DFT results

Sc6IrAl5 (Cmmm, #65) was studied in r2SCAN meta-GGA, where its elastic shear modulus equals 44.8 GPa, its modulus of elasticity equals 116 GPa, its Poisson's ratio ν equals 0.29, its ρ equals 4.43 g/cm^3, its bulk modulus under hydrostatic loading equals 92.1 GPa and its universal elastic anisotropy index equals 4.8. ZrRuSn (P-62m, #189) was studied in r2SCAN meta-GGA, where its elastic shear modulus equals 58.3 GPa, its modulus of elasticity equals 156 GPa, its Poisson's ratio ν equals 0.34, its ρ equals 9.19 g/cm^3, its bulk modulus under hydrostatic loading equals 161 GPa and its universal elastic anisotropy index equals 1.1. Within r2SCAN+rVV10, AgScSn2Te4 (P2/m) is found to have an elastic shear modulus of 25.2 GPa, a modulus of elasticity of 65.4 GPa, a Poisson's ratio ν of 0.29, a ρ of 6.47 g/cm^3, a bulk modulus under hydrostatic loading of 53.1 GPa and a universal elastic anisotropy index of 1.1. Ag2VO2(AsO4) (P-1, #2) was studied in r2SCAN meta-GGA, where its elastic shear modulus equals 23.2 GPa, its modulus of elasticity equals 62.1 GPa, its Poisson's ratio ν equals 0.34, its ρ equals 5.56 g/cm^3, its bulk modulus under hydrostatic loading equals 53.6 GPa and its universal elastic anisotropy index equals 2.4. Sr3Mn2HfO9 (P-3m1) was studied in r2SCAN+U, where its elastic shear modulus equals 119 GPa, its modulus of elasticity equals 293 GPa, its Poisson's ratio ν equals 0.23, its ρ equals 6.50 g/cm^3, its bulk modulus under hydrostatic loading equals 180 GPa and its universal elastic anisotropy index equals 0.02. Within r2SCAN meta-GGA, Nb3Ir2Pt (P4/mmm) is found to have an elastic shear modulus of 111 GPa, a modulus of elasticity of 291 GPa, a Poisson's ratio ν of 0.32, a ρ of 14.9 g/cm^3, a bulk modulus under hydrostatic loading of 264 GPa and a universal elastic anisotropy index of 1.1. Within r2SCAN meta-GGA, MgTiIr4Zn2 (P4/mmm, #123) is found to have an elastic shear modulus of 99.5 GPa, a modulus of elasticity of 259 GPa, a Poisson's ratio ν of 0.30, a ρ of 14.4 g/cm^3, a bulk modulus under hydrostatic loading of 217 GPa and a universal elastic anisotropy index of 0.39. La2Rh3IrGa4 (P-4m2) was studied in r2SCAN meta-GGA, where its elastic shear modulus equals 36.2 GPa, its modulus of elasticity equals 99.3 GPa, its Poisson's ratio ν equals 0.37, its ρ equals 9.32 g/cm^3, its bulk modulus under hydrostatic loading equals 129 GPa and its universal elastic anisotropy index equals 0.06.